Simulation summary

tetragonal VCoSi2 in P4/nmm was studied in RPA@r2SCAN, where its energy of formation equals -0.31 eV/atom. Within r²SCAN, PtSn4-type IrSn4 is found to have an energy of formation of -0.15 eV/atom. tetragonal MoCr5Al2 in P-4m2 was studied in LAK (remark: doubtful: it includes the strain energy of another functional's geometry), where its energy of formation equals 0.30 eV/atom. Within OFR2, rhombohedral W4Cr in R-3m (remark: doubtful: it includes the strain energy of another functional's geometry) is found to have an energy of formation of 0.07 eV/atom.